Relaxed structures from a DFT study of these cases:
- interstitial C in Al6Re (Cmcm)
- the rearranged defect that began as C on Al's site in Al6Re (Cmcm)
- interstitial C next to a vacancy of Al in Al6Re (Cmcm)
- interstitial C next to a vacancy of Re in Al6Re (Cmcm)

They can include metastable forms and reference structures, such as a clean host or a free molecule. Learned potentials proposed many of the starting structures, and made any amorphous part.

A periodic cell (Al191CRe32), relaxed in r2SCAN:
224
Lattice="0 13.1501 -8.9985 0 13.1501 8.9985 15.1758 0 8.9985" pbc="T T T"
Al 0 12.235 -8.167
Al 1.36 14.537 -6.88
Re 0.04 10.184 -6.695
Al 2.397 13.314 -4.655
Al 5.101 13.093 -4.536
Al 1.333 16.378 -4.511
Al 1.463 10.19 -4.336
Al 0.02 7.482 -3.64
Al 7.568 14.034 -3.629
Al 3.783 17.294 -3.583
Al 0.003 20.611 -3.601
C 2.578 11.663 -3.476
Al 1.376 5.202 -2.255
Al 2.412 8.471 -2.302
Al 5.15 8.501 -2.283
Al 6.153 11.752 -2.32
Al 8.94 11.788 -2.259
Re 3.675 12.792 -2.345
Al 5.158 15.036 -2.264
Re 7.58 16.153 -2.254
Al 2.424 15.093 -2.238
Al 1.374 18.36 -2.241
Re 3.794 19.439 -2.243
Re 0.001 22.734 -2.232
Al 1.21 11.755 -1.931
Al 3.805 10.589 -1.086
Al 0.001 7.395 -0.943
Al 7.543 13.99 -0.942
Al 3.795 17.324 -0.88
Al 1.334 3.321 -0.018
Al 2.466 6.602 -0.002
Al 5.12 6.581 -0.004
Al 1.353 9.781 0.015
Al 6.242 9.888 -0.016
Al 8.911 9.855 -0.004
Al 2.49 13.138 0.009
Al 5.116 13.06 -0.022
Al 12.703 13.124 0.001
Al 10.034 13.153 -0.012
Al 1.333 16.439 0.002
Al 6.253 16.429 -0.01
Al 8.909 16.422 -0.007
Al 2.463 19.782 0.015
Al 5.116 19.755 0.011
Al 1.342 22.97 0.025
Al 3.806 2.429 0.883
Al 0.013 5.734 0.943
Al 7.594 5.704 0.891
Al 3.809 9.01 0.929
Al 11.395 8.996 0.913
Al 0 12.249 0.901
Al 7.584 12.278 0.91
Al 3.806 15.543 0.884
Al 11.374 15.561 0.885
Al 0.018 18.89 0.939
Al 7.579 18.854 0.902
Al 3.812 22.192 1.022
Re 3.81 0.297 2.209
Re 0.001 3.572 2.244
Re 7.593 3.569 2.245
Al 5.175 4.663 2.227
Al 6.217 7.938 2.243
Re 7.588 10.139 2.248
Al 10.008 11.224 2.247
Re 3.791 13.414 2.239
Re 11.364 13.433 2.242
Al 1.365 14.508 2.224
Al 6.21 14.504 2.238
Al 13.782 14.541 2.197
Re 0.005 16.722 2.246
Re 7.578 16.712 2.242
Al 2.432 17.804 2.234
Al 5.161 17.809 2.248
Al 10.004 17.804 2.233
Al 8.954 21.082 2.245
Al 2.435 24.413 2.171
Al 2.426 4.652 2.265
Re 3.796 6.846 2.263
Re 11.391 6.862 2.254
Al 1.377 7.931 2.287
Al 8.966 7.945 2.25
Re 0.006 10.137 2.263
Al 2.424 11.215 2.26
Al 5.166 11.218 2.257
Al 12.757 11.231 2.261
Al 8.951 14.518 2.26
Al 12.752 17.804 2.261
Re 3.792 20.013 2.265
Al 1.419 21.146 2.348
Al 6.2 21.108 2.276
Al 5.157 24.364 2.272
Al 15.11 12.4 3.497
Al 3.823 2.429 3.571
Al -0.001 5.679 3.633
Al 7.592 5.713 3.581
Al 3.799 8.976 3.61
Al 11.404 8.994 3.602
Al 7.58 12.269 3.598
Al 3.788 15.562 3.572
Al 11.367 15.58 3.576
Al 7.584 18.856 3.585
Al 3.798 22.181 3.822
Al 6.257 3.313 4.5
Al 8.919 3.288 4.496
Al 2.468 6.57 4.51
Al 5.131 6.556 4.502
Al 10.052 6.577 4.499
Al 12.715 6.57 4.501
Al 1.332 9.869 4.513
Al 6.262 9.856 4.499
Al 8.923 9.86 4.497
Al 13.909 9.871 4.518
Al 2.459 13.148 4.494
Al 10.044 13.135 4.496
Al 5.124 13.155 4.494
Al 12.696 13.21 4.496
Al 1.336 16.431 4.491
Al 6.254 16.416 4.49
Al 13.843 16.406 4.497
Al 8.917 16.457 4.496
Al 2.481 19.676 4.498
Al 5.128 19.736 4.496
Al 10.048 19.711 4.496
Al 12.71 19.737 4.504
Al 6.226 23.01 4.5
Al 8.904 23.008 4.492
Al 11.38 4.156 5.401
Al 7.588 7.435 5.411
Al 3.797 10.729 5.406
Al 11.385 10.731 5.399
Al 7.59 14.022 5.394
Al 3.803 17.29 5.4
Al 11.387 17.308 5.404
Al 7.596 20.59 5.404
Al 11.374 23.881 5.405
Al 15.153 14.001 5.457
Al 10 1.913 6.745
Al 8.955 5.204 6.749
Al 13.805 5.212 6.717
Re 11.376 6.291 6.747
Al 2.427 8.493 6.743
Al 5.168 8.489 6.744
Al 10.009 8.495 6.748
Al 12.745 8.485 6.749
Re 7.589 9.579 6.747
Al 6.216 11.777 6.737
Al 8.958 11.78 6.749
Al 13.752 11.758 6.746
Re 3.795 12.863 6.741
Re 11.381 12.869 6.748
Al 2.423 15.069 6.735
Al 5.168 15.064 6.745
Al 10.01 15.071 6.737
Re 7.593 16.155 6.745
Al 6.221 18.354 6.74
Al 13.804 18.363 6.729
Re 3.802 19.423 6.743
Re 11.383 19.448 6.75
Al 10.005 21.644 6.74
Re 7.586 22.731 6.738
Re 11.379 26.017 6.749
Al 12.75 1.918 6.753
Al 6.212 5.208 6.763
Re 15.137 9.551 6.783
Al 1.371 11.783 6.767
Al 12.747 15.081 6.776
Re 15.171 16.164 6.757
Al 8.959 18.363 6.754
Al 12.752 21.652 6.757
Al 11.375 4.157 8.087
Al 7.588 7.446 8.097
Al 3.79 10.71 8.097
Al 11.371 10.725 8.096
Al 7.595 14.013 8.083
Al 3.799 17.308 8.084
Al 11.376 17.314 8.093
Al 7.567 20.607 8.092
Al 15.17 20.58 8.085
Al 11.375 23.879 8.092
Al 15.161 14.07 8.16
Al 13.842 3.324 8.987
Al 10.05 6.574 8.998
Al 12.716 6.563 9.001
Al 13.845 9.833 9.023
Al 6.256 9.867 9.002
Al 8.918 9.86 8.998
Al 5.14 13.138 8.982
Al 12.707 13.138 9.002
Al 2.478 13.155 8.968
Al 10.049 13.151 8.995
Al 6.266 16.438 8.991
Al 8.925 16.432 8.996
Al 13.844 16.491 9
Al 10.055 19.74 8.999
Al 12.722 19.719 9.008
Al 13.853 23.008 9.028
Al 11.383 8.988 9.908
Al 7.587 12.279 9.901
Al 11.39 15.57 9.9
Re 11.381 6.851 11.25
Re 7.601 10.14 11.24
Al 10.012 11.227 11.246
Re 11.384 13.432 11.246
Al 6.229 14.516 11.248
Al 8.964 14.519 11.241
Al 13.805 14.521 11.245
Al 10.014 17.81 11.242
Al 13.806 7.937 11.27
Al 12.752 11.222 11.254
Al 12.756 17.809 11.257
Al 13.842 21.105 11.269
Al 11.376 8.988 12.597
Al 7.591 12.266 12.59
Al 15.171 12.287 12.589
Al 11.385 15.567 12.591
Al 15.171 18.842 12.614
Al 13.842 9.865 13.509
Al 12.715 13.14 13.499
Al 10.05 13.153 13.499
Al 13.845 16.428 13.493
Al 15.173 14.006 14.422
Re 15.173 16.159 15.738
Al 13.802 11.782 15.761
Al 15.173 14.059 17.12

A periodic cell (Al191CRe32), relaxed in r2SCAN:
224
Lattice="0 13.1501 -8.9985 0 13.1501 8.9985 15.1758 0 8.9985" pbc="T T T"
Al 0.009 12.274 -8.132
Al 1.376 14.525 -6.784
Al 1.285 9.871 -4.547
Al 2.45 13.122 -4.508
Al 5.138 13.122 -4.508
Al 1.333 16.429 -4.501
Al 3.794 10.673 -4.224
Al 7.594 13.985 -3.583
Al 3.794 17.27 -3.579
Al 0.007 20.588 -3.597
Al 1.394 5.254 -2.32
C 3.794 10.271 -2.322
Re 3.794 12.669 -2.283
Al 2.429 14.992 -2.267
Al 5.158 14.992 -2.267
Re 0.005 16.137 -2.257
Re 7.583 16.137 -2.257
Al 2.439 8.722 -2.238
Al 5.148 8.722 -2.238
Al 1.412 11.663 -2.238
Al 6.176 11.663 -2.238
Al 8.964 11.795 -2.248
Al 1.376 18.338 -2.226
Re 3.794 19.417 -2.235
Re 0.004 22.725 -2.248
Al 0.011 7.439 -0.926
Al 7.607 13.996 -0.917
Al 3.794 17.272 -0.897
Al 0.003 20.574 -0.917
Al 3.794 10.895 -0.469
Al 1.336 3.32 -0.017
Al 2.465 6.618 -0.007
Al 5.123 6.618 -0.007
Al 1.293 9.812 0.045
Al 6.295 9.812 0.045
Al 8.941 9.873 0.009
Al 10.058 13.133 0.002
Al 2.437 13.208 -0.022
Al 5.151 13.208 -0.022
Al 12.717 13.176 -0.007
Al 1.34 16.396 -0.004
Al 6.248 16.396 -0.004
Al 8.906 16.45 -0.007
Al 2.478 19.755 0.014
Al 5.109 19.755 0.014
Al 1.342 23.02 0.006
Al 3.794 2.439 0.872
Al 0.006 5.726 0.917
Al 7.582 5.726 0.917
Al 11.393 8.994 0.906
Al 7.59 12.277 0.922
Al 11.374 15.571 0.897
Al 0.025 18.873 0.928
Al 7.563 18.873 0.928
Al 3.794 8.917 0.978
Al 3.794 15.583 0.955
Al 3.794 22.258 1.156
Re 3.794 0.298 2.236
Re 7.59 3.57 2.242
Al 2.42 4.648 2.243
Al 5.168 4.648 2.243
Re 11.383 6.855 2.248
Re 15.147 10.157 2.23
Al 12.742 11.238 2.224
Re 3.794 13.407 2.233
Re 11.375 13.439 2.245
Al 8.956 14.52 2.242
Al 13.8 14.522 2.229
Re 0.013 16.718 2.246
Re 7.575 16.718 2.246
Al 9.997 17.812 2.248
Al 12.75 17.804 2.247
Re 3.794 19.994 2.241
Al 8.941 21.079 2.249
Re 3.794 6.823 2.285
Al 1.366 7.93 2.284
Al 6.222 7.93 2.284
Al 8.968 7.942 2.258
Re 7.599 10.141 2.268
Al 2.409 11.209 2.254
Al 5.179 11.209 2.254
Al 10.013 11.231 2.263
Al 1.371 14.506 2.282
Al 6.217 14.506 2.282
Al 2.43 17.818 2.275
Al 5.158 17.818 2.275
Al 1.427 21.148 2.281
Al 6.161 21.148 2.281
Al 2.411 24.372 2.304
Al 5.177 24.372 2.304
Al 15.14 12.318 3.532
Al 3.794 2.418 3.572
Al 7.592 5.692 3.601
Al 3.794 8.955 3.645
Al 11.386 8.995 3.591
Al 7.592 12.28 3.605
Al 3.794 15.528 3.647
Al 11.374 15.575 3.585
Al 0.033 18.859 3.61
Al 7.555 18.859 3.61
Al 6.255 3.279 4.498
Al 8.917 3.264 4.493
Al 2.461 6.537 4.516
Al 5.127 6.537 4.516
Al 10.053 6.579 4.499
Al 12.714 6.556 4.491
Al 1.33 9.864 4.51
Al 6.258 9.864 4.51
Al 8.921 9.853 4.509
Al 13.825 9.889 4.489
Al 2.462 13.134 4.5
Al 5.126 13.134 4.5
Al 10.044 13.164 4.498
Al 12.7 13.156 4.493
Al 1.336 16.416 4.494
Al 6.252 16.416 4.494
Al 13.847 16.414 4.493
Al 8.915 16.453 4.493
Al 10.05 19.706 4.491
Al 12.711 19.729 4.499
Al 2.49 19.951 4.493
Al 5.097 19.951 4.493
Al 6.303 23.021 4.451
Al 8.939 23.039 4.489
Al 3.794 17.466 5.279
Al 11.378 4.152 5.403
Al 7.58 7.438 5.401
Al 15.168 7.465 5.404
Al 3.794 10.727 5.421
Al 11.37 10.735 5.403
Al 0.01 14.03 5.407
Al 7.578 14.03 5.407
Al 15.17 13.985 5.415
Al 11.385 17.302 5.403
Al 7.595 20.615 5.404
Al 11.393 23.885 5.403
Al 12.762 1.929 6.742
Al 8.956 5.193 6.735
Al 13.806 5.214 6.744
Re 11.378 6.289 6.746
Al 2.425 8.479 6.737
Al 5.163 8.479 6.737
Al 10.004 8.489 6.75
Al 12.731 8.495 6.744
Re 3.794 12.869 6.747
Re 11.368 12.873 6.747
Al 2.436 15.094 6.738
Al 5.152 15.094 6.738
Al 10.002 15.079 6.742
Re 0.01 16.177 6.739
Re 7.578 16.177 6.739
Al 13.808 18.344 6.735
Al 6.194 18.404 6.679
Al 8.958 18.364 6.744
Re 11.386 19.439 6.746
Re 3.794 19.561 6.744
Al 10.032 21.645 6.744
Al 12.76 21.639 6.75
Re 11.395 26.023 6.747
Al 10.014 1.918 6.752
Al 6.212 5.187 6.772
Re 7.584 9.575 6.751
Re 15.12 9.586 6.753
Al 1.376 11.782 6.76
Al 6.212 11.782 6.76
Al 8.949 11.786 6.75
Al 13.799 11.795 6.751
Al 12.75 15.068 6.752
Re 7.644 22.736 6.753
Al 3.794 17.339 8.013
Al 11.383 4.156 8.089
Al 7.585 7.424 8.081
Al 3.794 10.686 8.106
Al 11.369 10.732 8.09
Al 0.015 14.05 8.096
Al 7.573 14.05 8.096
Al 15.156 13.996 8.082
Al 11.381 17.307 8.089
Al 7.577 20.589 8.072
Al 11.394 23.882 8.09
Al 13.847 3.296 8.991
Al 10.044 6.569 8.999
Al 12.71 6.57 8.997
Al 8.914 9.842 8.992
Al 6.246 9.87 9.005
Al 13.822 9.873 9.008
Al 2.47 13.145 8.995
Al 5.118 13.145 8.995
Al 12.706 13.133 9.001
Al 10.047 13.176 8.991
Al 8.917 16.446 8.991
Al 6.252 16.47 8.981
Al 13.858 16.45 8.991
Al 10.053 19.72 8.997
Al 12.72 19.719 8.999
Al 13.85 22.992 8.992
Al 11.371 8.994 9.905
Al 7.578 12.274 9.865
Al 15.174 12.277 9.921
Al 11.39 15.571 9.896
Re 15.174 3.57 11.241
Re 11.381 6.855 11.247
Re 7.617 10.157 11.228
Al 10.021 11.238 11.223
Re 11.388 13.439 11.243
Al 6.212 14.525 11.213
Al 8.964 14.522 11.227
Al 13.807 14.52 11.241
Al 10.013 17.804 11.245
Al 12.767 17.812 11.246
Al 13.822 21.079 11.247
Al 13.796 7.942 11.257
Re 15.164 10.141 11.267
Al 12.751 11.231 11.262
Al 7.623 12.318 12.53
Al 15.171 5.692 12.6
Al 11.378 8.995 12.589
Al 15.172 12.28 12.603
Al 11.389 15.575 12.583
Al 13.843 9.853 13.507
Al 10.063 13.156 13.491
Al 12.72 13.164 13.497
Al 13.849 16.453 13.492
Al 13.815 11.786 15.749

A periodic cell (Al191CRe32), relaxed in r2SCAN:
224
Lattice="0 13.1501 -8.9985 0 13.1501 8.9985 15.1758 0 8.9985" pbc="T T T"
Al 0.038 12.281 -8.094
Re 0.014 10.146 -6.75
Al 1.374 14.557 -6.732
Al 0.052 12.284 -5.422
Al 1.309 9.759 -4.489
Al 2.472 13.182 -4.484
Al 5.104 13.206 -4.5
Al 1.331 16.479 -4.485
Al 3.766 10.77 -3.672
Al 7.593 14.02 -3.615
Al 3.798 17.331 -3.566
Al 0.014 20.601 -3.598
Al 1.377 5.211 -2.256
Al 2.435 8.507 -2.27
Al 5.169 8.508 -2.321
Al 6.211 11.775 -2.265
Re 3.795 12.87 -2.25
Al 1.373 11.775 -2.245
Al 8.955 11.779 -2.233
Al 2.426 15.078 -2.232
Al 5.167 15.075 -2.242
Re -0.001 16.154 -2.246
Re 7.592 16.156 -2.248
Al 1.371 18.365 -2.244
Re 3.797 19.46 -2.229
Re -0.001 22.728 -2.245
Al 3.802 10.703 -0.955
Al 0.01 7.452 -0.892
Al 0 14.017 -0.903
Al 7.584 14.013 -0.916
Al 3.794 17.319 -0.886
Al 1.341 3.262 -0.006
Al 2.469 6.577 -0.008
Al 5.123 6.582 -0.01
Al 8.916 9.848 -0.002
Al 1.333 9.871 -0.008
Al 6.258 9.854 -0.011
Al 2.465 13.137 -0.004
Al 5.126 13.138 -0.005
Al 12.714 13.126 0.007
Al 10.052 13.153 0.001
Al 1.329 16.444 0.004
Al 6.262 16.445 0
Al 8.923 16.427 0.002
Al 2.461 19.714 0.011
Al 5.136 19.684 0.015
Al 1.314 22.938 0.015
Al 3.796 2.44 0.911
Al 0.006 5.698 0.899
Al 7.583 5.711 0.909
Al 3.795 9.009 0.906
Al 11.384 8.996 0.912
Al 7.591 12.277 0.903
Al 3.795 15.563 0.908
Al 11.39 15.559 0.903
Al 7.602 18.851 0.914
Al 3.806 22.072 0.864
Al 2.418 4.679 2.235
Re 3.793 6.87 2.242
Al 1.376 7.945 2.246
Al 6.214 7.946 2.245
Re 0 10.142 2.246
Re 7.59 10.141 2.248
Al 2.422 11.226 2.242
Al 5.17 11.226 2.236
Re 3.794 13.423 2.239
Al 10.019 17.796 2.249
Al 12.759 17.8 2.249
Al 1.388 21.088 2.249
Re 3.751 0.318 2.264
Re 0.001 3.571 2.254
Re 7.576 3.564 2.251
Al 5.167 4.682 2.259
Re 11.378 6.855 2.25
Al 8.958 7.942 2.253
Al 10.015 11.224 2.252
Al 12.768 11.234 2.256
Re 11.384 13.427 2.252
Al 1.37 14.515 2.253
Al 6.217 14.514 2.253
Al 8.961 14.511 2.254
Al 13.807 14.511 2.251
Re 7.594 16.71 2.251
Al 2.424 17.796 2.252
Al 5.166 17.78 2.253
Re 3.81 19.973 2.253
Al 6.222 21.124 2.255
Al 8.986 21.075 2.26
Al 2.525 24.202 2.43
Al 3.784 2.496 3.594
Al 0.007 5.713 3.591
Al 7.576 5.706 3.602
Al 3.792 9.024 3.582
Al 11.383 8.989 3.599
Al 7.595 12.273 3.596
Al 3.794 15.546 3.608
Al 11.387 15.565 3.592
Al 7.598 18.846 3.595
Al 0.007 18.869 3.586
Al 3.832 22.108 3.608
Al 6.26 23.071 4.43
Al 6.251 3.29 4.509
Al 8.914 3.296 4.499
Al 2.467 6.593 4.504
Al 5.121 6.611 4.509
Al 10.044 6.574 4.501
Al 12.708 6.565 4.498
Al 6.248 9.845 4.503
Al 1.339 9.859 4.5
Al 8.912 9.852 4.501
Al 13.841 9.885 4.503
Al 2.463 13.116 4.478
Al 5.124 13.121 4.478
Al 12.717 13.131 4.5
Al 10.051 13.162 4.503
Al 1.323 16.443 4.489
Al 6.26 16.449 4.499
Al 8.922 16.427 4.502
Al 13.845 16.438 4.503
Al 5.134 19.691 4.492
Al 10.059 19.717 4.503
Al 12.721 19.723 4.503
Al 2.462 19.778 4.501
Al 8.93 23.018 4.507
Al 11.378 4.155 5.407
Al 7.577 7.445 5.421
Al 15.151 7.422 5.433
Al 11.376 10.734 5.404
Al 0.007 14.03 5.38
Al 7.578 14.021 5.398
Al 15.163 14.015 5.407
Al 3.788 17.336 5.379
Al 11.381 17.301 5.409
Al 7.585 20.617 5.371
Al 11.389 23.878 5.4
Al 3.796 10.661 5.522
Al 10.006 1.917 6.745
Al 12.745 1.925 6.741
Al 6.221 5.212 6.741
Re 11.384 6.29 6.748
Al 8.947 11.78 6.733
Re 3.799 12.897 6.694
Al 2.429 15.098 6.69
Al 5.163 15.088 6.724
Re -0.001 16.157 6.743
Al 8.957 18.355 6.747
Al 13.802 18.353 6.749
Re 3.796 19.453 6.742
Al 10.009 21.64 6.735
Al 12.755 21.643 6.745
Re 7.586 22.732 6.742
Re 11.381 26.017 6.746
Al 8.961 5.209 6.756
Al 13.803 5.202 6.761
Al 2.429 8.511 6.753
Al 5.163 8.522 6.8
Al 10.007 8.489 6.753
Al 12.749 8.497 6.754
Re 7.584 9.582 6.76
Re 15.17 9.58 6.751
Al 1.387 11.775 6.755
Al 6.194 11.766 6.753
Al 13.8 11.782 6.754
Re 11.37 12.867 6.758
Al 10.006 15.072 6.753
Al 12.75 15.065 6.751
Re 7.581 16.152 6.755
Al 6.215 18.36 6.75
Re 11.384 19.439 6.752
Al 11.382 4.158 8.1
Al 7.586 7.449 8.11
Al 11.385 10.721 8.091
Al 7.61 14.008 8.09
Al 3.787 17.321 8.08
Al 11.373 17.309 8.101
Al 7.581 20.583 8.066
Al 15.166 20.58 8.079
Al 11.378 23.875 8.087
Al 3.758 10.909 8.294
Al 2.431 13.301 8.903
Al 13.849 3.29 8.998
Al 10.058 6.577 8.998
Al 12.719 6.575 8.997
Al 8.934 9.845 8.993
Al 13.845 9.859 8.999
Al 12.709 13.145 9.002
Al 5.119 13.176 8.972
Al 10.044 13.151 9.014
Al 8.911 16.432 9.004
Al 13.841 16.438 9.001
Al 6.246 16.451 8.998
Al 10.046 19.732 8.997
Al 12.709 19.725 9.002
Al 13.844 23.028 8.996
Al 6.269 9.884 9.07
Al 11.396 8.988 9.909
Al 7.528 12.244 9.915
Al 15.172 12.282 9.908
Al 11.374 15.566 9.906
Al 15.171 18.858 9.907
C 3.722 11.942 10.018
Al 13.812 7.938 11.244
Re 7.687 10.103 11.247
Re 15.172 16.721 11.25
Al 10.002 17.805 11.246
Al 12.747 17.803 11.249
Re 11.395 6.846 11.25
Al 10.017 11.229 11.253
Al 12.748 11.221 11.253
Re 11.382 13.431 11.25
Al 6.183 14.531 11.265
Al 8.946 14.506 11.254
Al 13.803 14.519 11.252
Al 13.804 21.098 11.257
Al 7.479 12.264 12.542
Al 11.393 8.982 12.599
Al 15.163 12.273 12.593
Al 11.372 15.568 12.594
Al 13.851 9.851 13.498
Al 10.038 13.134 13.485
Al 12.708 13.161 13.497
Al 13.838 16.442 13.496
Al 13.806 11.777 15.723
Al 15.122 14.009 17.061

A periodic cell (Al192CRe31), relaxed in r2SCAN:
224
Lattice="0 13.1501 -8.9985 0 13.1501 8.9985 15.1758 0 8.9985" pbc="T T T"
Al 0.075 12.327 -8.063
Re 0.045 10.165 -6.723
Al 1.375 14.569 -6.738
C 3.794 11.951 -5.575
Al 0.037 12.326 -5.424
Al 1.316 9.809 -4.473
Al 2.498 13.192 -4.536
Al 5.089 13.192 -4.536
Al 1.348 16.45 -4.513
Al 3.794 10.885 -3.836
Al 0.022 7.42 -3.574
Al 3.794 17.313 -3.594
Al 0.021 20.613 -3.595
Al 7.624 13.974 -3.511
Al 1.4 11.757 -2.268
Al 6.188 11.757 -2.268
Re 0.026 16.151 -2.264
Re 7.562 16.151 -2.264
Al 1.365 5.215 -2.16
Al 2.406 8.534 -2.213
Al 5.181 8.534 -2.213
Al 8.952 11.776 -2.196
Re 3.794 12.886 -2.213
Al 2.435 15.083 -2.185
Al 5.152 15.083 -2.185
Al 1.383 18.371 -2.232
Re 3.794 19.455 -2.241
Al 3.794 10.67 -1.007
Al 0.009 14.041 -0.852
Al 7.579 14.041 -0.852
Al 3.794 17.353 -0.866
Al 1.347 3.221 0.015
Al 2.462 6.649 -0.006
Al 5.126 6.649 -0.006
Al 1.331 9.852 0.012
Al 6.257 9.852 0.012
Al 8.927 9.865 0.015
Al 2.463 13.109 0.018
Al 5.124 13.109 0.018
Al 12.709 13.116 0.005
Al 10.047 13.167 0
Al 1.33 16.44 0.001
Al 6.257 16.44 0.001
Al 8.918 16.456 -0.011
Al 2.462 19.785 0.017
Al 5.126 19.785 0.017
Al 1.333 22.917 0.025
Al 3.794 2.322 0.95
Al 0.006 5.705 0.897
Al 7.581 5.705 0.897
Al 3.794 9.021 0.934
Al 11.402 8.987 0.893
Al 7.596 12.269 0.917
Al 3.794 15.527 0.878
Al 11.385 15.57 0.899
Al 0.016 18.87 0.909
Al 7.572 18.87 0.909
Al 3.794 22.136 0.969
Al 2.423 24.505 2.089
Al 5.165 24.505 2.089
Re 7.602 3.582 2.248
Al 2.392 4.665 2.225
Al 5.196 4.665 2.225
Re 3.794 6.838 2.248
Al 8.963 7.944 2.243
Re 11.372 13.436 2.247
Al 8.955 14.518 2.242
Al 13.793 14.521 2.233
Re 7.595 16.719 2.239
Al 2.433 17.783 2.188
Al 5.155 17.783 2.188
Al 10.02 17.8 2.243
Al 8.938 21.11 2.229
Re 11.389 6.86 2.251
Al 1.371 7.938 2.282
Al 6.217 7.938 2.282
Re 0 10.139 2.261
Re 7.588 10.139 2.261
Al 2.421 11.222 2.266
Al 5.167 11.222 2.266
Al 10.019 11.224 2.251
Al 12.779 11.249 2.255
Re 3.794 13.417 2.269
Al 1.376 14.516 2.273
Al 6.211 14.516 2.273
Al 12.75 17.815 2.265
Re 3.794 19.999 2.293
Al 1.428 21.124 2.35
Al 6.16 21.124 2.35
Al 3.794 2.347 3.595
Al 7.6 5.717 3.595
Al 3.794 8.997 3.622
Al 11.392 9.008 3.58
Al 7.594 12.266 3.606
Al 3.794 15.571 3.6
Al 11.383 15.569 3.59
Al 7.658 18.864 3.572
Al 3.794 21.652 4.257
Al 6.239 3.3 4.485
Al 8.907 3.267 4.496
Al 2.467 6.576 4.509
Al 5.12 6.576 4.509
Al 10.047 6.604 4.503
Al 12.707 6.606 4.507
Al 1.343 9.871 4.521
Al 6.245 9.871 4.521
Al 8.922 9.851 4.504
Al 13.848 9.863 4.506
Al 2.472 13.105 4.514
Al 5.116 13.105 4.514
Al 10.053 13.161 4.496
Al 12.715 13.153 4.485
Al 8.921 16.439 4.498
Al 13.857 16.417 4.496
Al 1.336 16.532 4.496
Al 6.252 16.532 4.496
Al 2.4 19.43 4.479
Al 5.188 19.43 4.479
Al 10.057 19.756 4.507
Al 12.716 19.755 4.503
Al 6.272 22.959 4.526
Al 8.916 23.013 4.506
Al 11.37 4.175 5.383
Al 7.567 7.463 5.403
Al 11.386 10.733 5.408
Al 0.01 14.057 5.354
Al 7.578 14.057 5.354
Al 11.393 17.325 5.383
Al 7.566 20.57 5.424
Al 11.377 23.883 5.408
Al 15.14 13.974 5.487
Al 3.794 17.247 5.518
Al 3.794 10.671 5.563
Al 12.745 1.929 6.739
Al 8.949 5.203 6.729
Al 13.796 5.21 6.733
Al 8.965 11.786 6.711
Re 11.396 12.875 6.742
Al 2.411 15.08 6.682
Al 5.177 15.08 6.682
Al 10.018 15.079 6.739
Al 8.968 18.36 6.733
Al 13.815 18.353 6.729
Re 3.794 19.486 6.711
Re 11.367 26.025 6.742
Al 10.003 1.934 6.757
Al 6.205 5.221 6.766
Re 11.371 6.297 6.752
Al 2.437 8.517 6.788
Al 5.151 8.517 6.788
Al 10.01 8.507 6.774
Al 12.748 8.492 6.753
Re 7.59 9.591 6.766
Re 15.154 9.574 6.761
Al 1.379 11.782 6.773
Al 6.209 11.782 6.773
Al 13.811 11.776 6.802
Re 3.794 12.887 6.782
Al 12.76 15.084 6.757
Re 0.004 16.163 6.752
Re 7.584 16.163 6.752
Al 6.223 18.365 6.839
Re 11.392 19.447 6.752
Al 10.015 21.642 6.753
Al 12.754 21.657 6.774
Re 7.609 22.724 6.761
Re 15.174 22.741 6.766
Al 7.65 13.993 8.025
Al 11.378 4.152 8.078
Al 7.607 7.433 8.08
Al 15.16 7.454 8.106
Al 11.381 10.743 8.098
Al 11.386 17.302 8.078
Al 7.604 20.604 8.106
Al 15.156 20.584 8.08
Al 11.382 23.893 8.098
Al 3.794 17.394 8.222
Al 3.794 10.926 8.397
Al 13.849 3.303 8.992
Al 10.045 6.555 9.003
Al 12.705 6.567 9.002
Al 6.255 9.767 9.023
Al 8.903 9.92 9.013
Al 13.837 9.865 9.013
Al 10.055 13.116 9.003
Al 12.716 13.167 8.999
Al 2.411 13.298 8.988
Al 5.177 13.298 8.988
Al 6.241 16.371 9.013
Al 8.915 16.453 8.992
Al 13.845 16.456 8.987
Al 10.058 19.717 9.002
Al 12.719 19.705 9.003
Al 13.861 23.071 9.013
Al 11.361 8.987 9.892
Al 7.513 12.327 9.934
Al 15.168 12.269 9.915
Al 11.379 15.57 9.898
Re 15.162 3.582 11.247
Re 11.375 6.86 11.25
Al 13.8 7.944 11.242
Al 12.744 11.224 11.25
Re 11.391 13.436 11.245
Al 8.97 14.521 11.231
Al 13.809 14.518 11.241
Re 15.169 16.719 11.237
Al 12.744 17.8 11.242
Al 13.826 21.11 11.227
Re 7.543 10.165 11.274
Al 9.984 11.249 11.253
Al 6.213 14.569 11.259
Al 10.013 17.815 11.263
Al 15.164 5.717 12.594
Al 11.372 9.008 12.579
Al 7.551 12.326 12.573
Al 15.17 12.266 12.604
Al 11.381 15.569 12.588
Al 15.106 18.864 12.571
Al 13.842 9.851 13.503
Al 10.049 13.153 13.484
Al 12.711 13.161 13.495
Al 13.843 16.439 13.496
Al 13.799 11.786 15.71
Al 15.114 13.993 17.024
